Calculations on MoRuIrO₆ in P3m1 with PBEsol yield a formation energy of -1.04 eV per atom.

Calculations on Sn₃S₄Te₂ in P3m1 (+2% isotropic strain within the (0001) plane) with rSCAN yield a density of states within about 0.2 eV of the Fermi level of 0.180 states/eV per atom.

Calculations on Ni₂CoAl₄ in R3̄m with HSE06 yield a density of states within about 0.2 eV of the Fermi level of 0.495 states/eV per atom.

Calculations on Ti₃Co₅Al₂ in P4/mmm with AM05 yield a magnetic moment of 0.20 μB per atom.

With HSE06, we obtain for YScSe₂O₆F₂ in Pm (+0.8% isotropic strain within the (010) plane) a calculated band gap of 5.27 eV.

With LDA, we obtain for Ta₄TiC₅ in R3̄m (remark: doubtful: it includes the strain energy of another functional's geometry) a formation energy of -0.80 eV per atom.

With HSE06, we obtain for K₂SnBr₆ (potassium hexabromostannate) in I4/m (fixed K₂GeBr₆ cell) an onset of strong absorption (10 per μm) of 3.763 eV, a reflectance at 589 nm of 9.727 %, a refractive index at 589 nm of 1.907, an extinction coefficient at 589 nm of 0.000, a refractive index at 193 nm of 2.804 and an extinction coefficient at 193 nm of 0.380.

With HSE06, we obtain for SrCaAgMg in P-1 (remark: doubtful: it includes the strain energy of another functional's geometry) a formation energy of -0.13 eV per atom.

With OFR2, we obtain for TiNb₃CN₃ in P3m1 (-0.8% isotropic strain within the (0001) plane) a volume of 10.6 Å³ per atom.

Calculations on MnCrF₅ in C2/c with RPA@r2SCAN yield a formation energy of -2.89 eV per atom.

Calculations on Hg₄ZnSeTe₄ in I4̄m2 with PBEsol yield a lowest optical phonon at the zone centre (negative if imaginary) of 17.86 cm⁻¹.

With HSE12s, we obtain for Li₂MgSiS₄ in I4̄ a calculated band gap of 4.54 eV.

With BLYP, we obtain for Ba2IrPdIn4 in Amm2 (remark: doubtful: it includes the strain energy of another functional's geometry) a formation energy of -0.50 eV per atom.

With HSE06, we obtain for NaAlTe₂ in I4̄2d a volume of 34.0 Å³ per atom.

With HSE06+D3, we obtain for AlGaTe₂ in Cm (+3% (001) biaxial strain, out-of-plane dimension fixed) an electron effective mass of 0.14 electron masses.

Calculations on Sc₂AlNbO₇ in C2/m (ordered, space group C2/m, 0% unlike pairs) with optPBE-vdW yield a volume of 13.6 Å³ per atom.

With DD-r2SCANH, we obtain for Na₂CdMnCl₆ in R3 a calculated band gap of 5.51 eV.

With M06-HF, we obtain for GaAlPAs in Pmm2 a calculated band gap of 5.66 eV.

With HSE06+D3(BJ), we obtain for C₅₀H₆₀N₄S₂ in P1̄ (at 4 GPa) (remark: doubtful: the cell isn't fully relaxed) a calculated band gap of 1.23 eV.

With PET-MAD-S 1.6 (machine-learned potential), we obtain for Cd₆TiO₈ in Fm3̄m (at 2 GPa) a volume of 13.1 Å³ per atom.

Calculations on Sr₃Mg₄La in P4/mmm with rMS-RPBEl yield a density of states within about 0.2 eV of the Fermi level of 0.964 states/eV per atom.

Calculations on Ta₃MoN₂ in P3m1 (+3% isotropic strain within the (0001) plane) with r2SCAN yield a lattice constant a of 3.160 Å, a lattice constant c of 9.324 Å, a density of 13.73 g/cm³, a mean distance to the nearest neighbour of 2.164 Å, a shortest distance from Mo to its first shell of neighbours of 2.154 Å and a longest distance from Mo to its first shell of neighbours of 2.154 Å.

Calculations on TaNi₂Al₂Ge in I4/mmm with HSE06 yield a volume of 13.3 Å³ per atom.

With SevenNet-0 (machine-learned potential), we obtain for TaNbSi₃C₅ in P3m1 (ε_[11̄00] = -2%, uniaxial) a volume of 11.8 Å³ per atom.